We ran r2SCAN+rVV10 on the reaction SiMe3(NHSiMe3) → SiMe3* + NHSiMe3* (dissociative adsorption) on bare silicon (100) surface with p(2×2) buckled dimers (lateral cell size 1.18 nm²) and found that its length of the new Si-Si bond in the product is 2.35 Å and its equilibrium length of the product's newly created N-Si bond is 1.73 angstrom.